First-principles data

When Co4PtNi8(100) in C2/m (3.9 Å slab) is calculated with HSE06 hybrid DFT, the magnetization M is 1.26 μB/atom.
When NaTaN2(110) in I-42d (15.0 Å slab) is calculated with HISS, the calculated minimum direct band gap is 2.579 eV.
When the (10-10) surface of KAg2 in P63/mmc (5.0 Å film) is calculated with r2SCAN meta-GGA, the work function Φ is 2.54 eV.
We ran v2-sregTM on a two-dimensional structure of TaTe5 in Cmcm (2 layers thick) and found that its calculated Eg is 0.00 eV.
We ran HSE06 hybrid DFT on P substituting for B in Ni3Zn2B in C2/m (1 in 6) and found that its D(E) averaged from about 0.4 eV below to about 0.4 eV above EF is 0.297 states/eV per atom.
When Al2BP2As in P3m1 is calculated with HSE06 hybrid DFT, the calculated largest spacing between adjacent energy levels near the Fermi level is 1.360 eV and the calculated energy gap between occupied and unoccupied states is 1.360 eV.
When ordered Hf0.5Zr0.5STe in C2/m is calculated with MS-B86bl, the D(E) averaged from about 0.4 eV below to about 0.4 eV above EF is 0.314 states/eV per atom.
When orthorhombic CaGeO3 perovskite(001) (5.3 Å slab) is calculated with HISS, the calculated Eg is 4.95 eV.
We ran DFT-LDA on ordered Zr2CTe0.5Se0.5(11-20) in P-6m2 (6.9 Å slab) and found that its D(E) averaged from about 0.2 eV below to about 0.2 eV above EF is 0.611 states/eV per atom.
We ran HLE17 on the point defect Ta(W) in CaWO4 in I41/amd (substitution level 1/6) and found that its total spin magnetic moment of the cell is 1.004 Bohr magnetons and its largest local magnetic moment (spin contribution) is 0.237 Bohr magnetons.
We ran SOGGA on Co5Ga6(001) in Immm (18.0 Å slab) and found that its D(E) averaged from about 0.2 eV below to about 0.2 eV above EF is 0.565 states/eV per atom.
When Zr2FePtSb2 in I-42d is calculated with MACE-MPA-0 (machine-learned potential), the C44 is 59.71 GPa, the Poisson's ratio (Hill) is 0.326, the longitudinal sound speed in the polycrystalline material is 4.979 km s⁻¹, the polycrystalline shear wave velocity is 2.530 km s⁻¹ and the Debye temperature ΘD from the average sound velocity is 309.9 K.